Computed values

PBEsol gives Cu₂SbSn in Amm2, No. 38 a crystallographic density Dx of 8.414 g/cm³, a mean NN distance of 2.584 Å, a lattice parameter along the a axis of 4.011 Å, a unit-cell parameter b of 3.805 Å, a lattice parameter c of 9.506 Å and an average distance from the Cu site to its 8 nearest neighbors of 2.719 Å.

r2SCAN predicts that ordered Cs₀.₅Na₀.₅Br in P4/nmm, No. 129 ((001) in-plane biaxial strain of +1.5%) has a CBM effective mass of 0.37 m₀.

r2SCAN predicts that ordered HgS₀.₅Se₀.₅ in Pmmn, No. 59 (at the lattice parameters of Cd₂SSe) has a mean NN distance of 2.744 Å and an average distance from the Hg site to its 6 nearest neighbors of 2.789 Å.

PET-MAD-S 1.6+D3(BJ) (machine-learned potential) predicts that Cs₂I₄Zn in P2₁/m, No. 11 has an atomic volume of 45 A^3/atom.

HSE06 gives Cl₅CuLi₄ in R3m, No. 160 an atomic volume of 20 A^3/atom.

PET-MAD-S 1.6 (machine-learned potential) predicts that BaF₁₀Ga₂Sr in C2, No. 5 has an atomic volume of 16 A^3/atom.

GW (G0W0 from HSE06) gives CuNbO₃ in R-3, No. 148 a computed E_gap of 2.3 eV. When CuNbO3 (phase not stated) is measured, the band gap is 2.0 eV (approximate).

MVS predicts that C₂₈H₁₄O₆ in P2₁/c, No. 14 (at a pressure of 2 GPa) has a CBM effective mass of 2.19 m₀.

MACE-MPA-0 (machine-learned potential) gives CdPb₃Se₄ in I-42m, No. 121 a lowest q = 0 optical phonon frequency ν_opt (minus sign if imaginary) of 15.41 cm-1.

GFN1-xTB (tight binding) gives NiRh₈ in I4/mmm, No. 139 an atomic volume of 14 A^3/atom.

PBEsol predicts that MnSe₂ in Cmmm, No. 65 has a formation energy per atom of -0.3 eV per atom. Measurements on MnSe2 (Pa-3) find a formation enthalpy of -0.578 eV/atom.

PBEsol predicts that MoNbPt₆ in P4/mmm, No. 123 has a formation energy per atom of -0.3 eV per atom.

vdW-DF-C09 predicts that Ba2SrHf3O9 in Cmmm has a formation energy per atom of -3.7 eV per atom.

r2SCAN gives Ba₂Se₄Tc in I4/mmm, No. 139 ((100) in-plane biaxial strain of +1.2%) an atomic volume of 29 A^3/atom.

HSE03 predicts that Ga₂Ti₃ in P4/mbm, No. 127 has a bulk modulus B of 132 GPa.

PBEsol predicts that VNi7 in P-6m2 has a bulk modulus B of 238 GPa.

HSE06 gives CoHf₃Sb₂Sc₃ in P-62m, No. 189 a computed E_gap of 0.0 eV.

PBEsol+SOC gives AgCo₂Ru₂ in I4mm, No. 107 a mean density of states in a window of roughly ±0.2 eV centred on EF of 1.280 states/eV per atom, a maximum site-projected spin moment of 0.748 Bohr magnetons and a maximum on-site orbital magnetic moment (absolute value) of 0.028 Bohr magnetons.

PBEsol gives Ag₄Ca₃In₂ in C2/m, No. 12 (uniaxial strain ε = +1.2% along [100]) an atomic volume of 24 A^3/atom.

r2SCAN+rVV10 predicts that ordered SnSe₀.₅Te₀.₅ in Pmn2₁, No. 31 (uniaxial strain ε = +1.6% along [100]) has a maximum first-shell bond length around tin of 2.968 Å and a mean transverse normal strain of -0.634 %.

WC gives ordered Zr₀.₇₅Ti₀.₂₅Se₂ in P-43m, No. 215 (remark: doubtful: the gap is so narrow that the bands may be inverted) a directionally averaged hole effective mass (harmonic mean) of 0.299 m₀.

PBEsol gives As₃OSe₃ in P6₃/m, No. 176 a computed E_gap of 0.0 eV.

PBEsol predicts that B₂NP in I-42d, No. 122 has a CBM effective mass of 0.33 m₀.

PBEsol predicts that PdPt7Sn in Imm2 has a mean density of states in a window of roughly ±0.2 eV centred on EF of 1.026 states/eV per atom.